Computed values

## Pb2ZrNbO6 in P4/mmm
DFT (r2SCAN) results
V/N: 13.9 Å³/atom